{"formula": "PbGeC2", "sg": "P-4m2", "case": "neutral C vacancy, 32-atom cell", "xc": "GGA-PBE", "calculated largest eigenvalue gap in the neighborhood of the Fermi level [eV]": 0.306, "calculated E_gap (HOMO-LUMO) [eV]": 0.000}
{"formula": "MoWS3Te", "sg": "P3m1", "case": "neutral sulfur-on-molybdenum antisite, vs. pure elements, 24 atoms/cell", "xc": "r²SCAN", "remark": "doubtful: it includes the strain energy of another functional's geometry", "energy of formation [eV]": 6.6}
{"formula": "ZnMgO2", "sg": "P3m1", "xc": "PBEsol+D3(BJ)", "calculated largest eigenvalue gap in the neighborhood of the Fermi level [eV]": 1.702, "calculated E_gap (HOMO-LUMO) [eV]": 1.702, "expt.": "Mg0.5Zn0.5O (alloy): band gap = 4.5 eV (film, metastable solid solution)"}
{"formula": "NiCoFe2 (110)", "sg": "P4/mmm", "case": "slab thickness = 8.1 Å", "xc": "DFT-LDA", "remark": "doubtful: the cells may differ in a second way, such as a distortion that only some of them made, so their differences needn't come from the stated change", "surface energy [J/m2]": 2.4}